Simulation summary

Task: estimate the DFT-PBEsol result for L10-ordered GaMn (remark: not the ground state).
Answer: ρ 8.114 g/cm^3, average nearest-neighbor distance ⟨d<sub>NN</sub>⟩ 2.567 Å, a 2.780 Å, c-axis lattice parameter 3.300 Å and mean distance d<sub>avg</sub> of the 12 nearest atoms from the Ga site 2.638 Å

Q: What does MACE-MPA-0 (machine-learned potential) give for Co<sub>3</sub>AgCuIn (space group P3m1)?
A: The lowest zone-centre optic mode frequency (negative when imaginary) is 68.11 cm⁻¹.

Q: What does PET-MAD-S 1.6 (machine-learned potential) give for Ag<sub>2</sub>CuAl (space group P3m1) (uniaxially strained by -0.8% along [11-20])?
A: The strain energy E<sub>s</sub> is 0.315 meV atom⁻¹ and the uniaxial stress (tension positive) is -0.858 GPa.

In the lab, Fe2SiO4 (Fd-3m) shows a formation enthalpy of -1471.5 kJ/mol (γ, spinel, 298 K, evaluated from phase equilibrium and calorimetric data).
Task: estimate the DFT-PBEsol result for γ-Fe2SiO4 (space group Fd-3m).
Answer: ΔH<sub>f</sub> -1.78 eV per atom

Task: estimate the DFT-PBE result for cubic SrTiO3 (space group Pm-3m) (+2% uniaxial strain along [001], other dimensions held).
Answer: strain energy E<sub>s</sub> 4.123 meV atom⁻¹ and uniaxial stress (tension positive) 5.665 GPa

Q: What does DFT (LDA) give for Sb<sub>3</sub>As<sub>5</sub>O<sub>12</sub> (space group P1)?
A: The ΔH<sub>f</sub> is -1.27 eV per atom.

Task: estimate the DFT-PBEsol result for W<sub>6</sub>PtAl (space group Pm-3).
Answer: ρ 17.87 g/cm^3, average nearest-neighbor distance ⟨d<sub>NN</sub>⟩ 2.537 Å, a 4.975 Å and mean distance d<sub>avg</sub> of the 14 nearest atoms from the W site 2.891 Å

Task: estimate the DFT-PBEsol result for Cu<sub>3</sub>Ag<sub>3</sub>Sn<sub>2</sub> (space group Pmm2) (biaxial ε<sub>∥</sub> = +1%, (001) plane) (remark: doubtful).
Answer: strain energy E<sub>s</sub> 0.947 meV atom⁻¹

Task: estimate the SevenNet-l3i5 (machine-learned potential) result for MgHf<sub>2</sub>O<sub>5</sub> (space group Cmcm).
Answer: lowest zone-centre optic mode frequency (negative when imaginary) 63.07 cm⁻¹

Task: estimate the DFT-PBEsol result for ordered GaP<sub>0.4</sub>As<sub>0.6</sub> (space group R3m) (uniaxially strained by +2.25% along [11-20]).
Answer: conduction-band effective mass 0.06 m_0

Q: What does DFT-PBE give for a sheet of WNbS3Se (+0.75% uniaxial strain in its plane, at right angles to a shortest lattice vector)?
A: The lateral strain ε<sub>lat</sub> (in-plane) is -0.184 %.

Task: estimate the SevenNet-l3i5 (machine-learned potential) result for BaS2 (space group C2/c).
Answer: G<sub>Hill</sub> 12.09 GPa, E<sub>Hill</sub> 31.53 GPa, Poisson's ratio (Voigt–Reuss–Hill average) 0.303, longitudinal wave speed c<sub>L</sub> in a polycrystal 3.420 km/s, S-wave velocity of the polycrystalline material 1.817 km/s and elastic Debye temperature θ<sub>D</sub> 193.6 K

Task: estimate the revPBE result for copper indium oxide (CuInO<sub>2</sub>) (space group P4mm) (at p = 8 GPa).
Answer: density of states N(E) averaged over approximately E<sub>F</sub> ± 0.2 eV 0.267 states/eV per atom and average Fermi velocity 6.054 10⁵ m/s

Q: What does DFT-PBEsol give for tantalum metal (Ta) (space group Im-3m)?
A: The density of states N(E) averaged over approximately E<sub>F</sub> ± 0.2 eV is 1.310 states/eV per atom and the average Fermi velocity is 6.094 10⁵ m/s.

Q: What does rev-vdW-DF2 give for HfSiC<sub>2</sub> (space group P3m1)?
A: The V/N is 13.1 Å^3/atom.

Task: estimate the DFT-PBE result for SbGaNAs (space group P3m1).
Answer: ΔH<sub>f</sub> 0.29 eV per atom